Simulation summary

With PBEsol, we obtain for K2La2BiSb (Pmm2) (2 + 2 superlattice) a mean bond length at the Sb site for 9-fold coordination of 3.459 angstrom.